[r2SCAN+rVV10] Rb2Pu2ZrTe6 in C2/m, no. 12: a-axis hole effective mass = 0.27 m_e, hole effective mass along [010] = 0.71 m_e, effective hole mass along the ab-plane normal = 12 m_e
[r2SCAN+rVV10] C6H4BO2Cl in C2/c: hole mass parallel to the c-axis = 1.1 m_e, hole effective mass along [010] = 12 m_e, hole effective mass perpendicular to the bc plane = 32 m_e
[r²SCAN] Li6BeO4 in P63mc: hole effective mass in the ab plane = 4.8 m_e, hole mass parallel to the c-axis = 2.3 m_e
[r²SCAN] ReSbO6 in P21/m: mh* (3° from c*) = 3.6 m_e, hole effective mass along [010] = 4.1 m_e, hole effective mass at 3 degrees from the crystallographic a direction = 11 m_e
[r²SCAN] NaNiPaSe3 in Cmcm, no. 63: a-axis hole effective mass = 0.97 m_e, hole mass parallel to the c-axis = 12 m_e
[r²SCAN] CaAl2Si6O16·5H2O in P21: hole mass 16° off the bc-plane normal = 10 m_e, hole effective mass along [010] = 23 m_e, mh* (16° from c) = 27 m_e
[r²SCAN] K3BN2 in R-3c, no. 167: hole effective mass in the ab plane = 12 m_e, hole mass parallel to the c-axis = 5.4 m_e
[r2SCAN+U] WO(AsO4) in C2/c: hole effective mass along [010] = 3.8 m_e, hole effective mass at 9 degrees from the crystallographic a direction = 4.1 m_e, mh* (9° from c*) = 26 m_e
[r2SCAN+rVV10] K2AuTlO in P21/m, no. 11: m*h (4° off [101]) = 0.39 m_e, m*h (2° off [10−1]) = 1.6 m_e, hole effective mass along [010] = 2.2 m_e
[r2SCAN+rVV10] C7H8BrCuNO in P-1: hole mass 2° off the bc-plane normal = 13 m_e, effective mass of holes at 4° to the b-axis = 45 m_e
[r²SCAN] BaLaCuTiO6 in Pmma, no. 51: hole effective mass along [010] = 0.32 m_e, a-axis hole effective mass = 3.9 m_e
[r²SCAN] NaGaSiO4 in P63: hole mass parallel to the c-axis = 9.1 m_e
[r²SCAN] Na4BaO3 in Cc, no. 9: hole mass 14° off the bc-plane normal = 3.7 m_e, hole effective mass along [010] = 5.9 m_e, mh* (14° from c) = 12 m_e
[r2SCAN+rVV10] Rb2CeBr2Cl4 in I4/mmm, no. 139: hole effective mass in the ab plane = 2.7 m_e, hole mass parallel to the c-axis = 1.1 m_e
[r2SCAN+rVV10] C18H18ClNO in P-1, no. 2: hole effective mass at 10 degrees from the crystallographic a direction = 23 m_e
[r²SCAN] Ta2Ru3Ge2 in R3m, no. 160: hole effective mass in the ab plane = 0.39 m_e, hole mass parallel to the c-axis = 2.0 m_e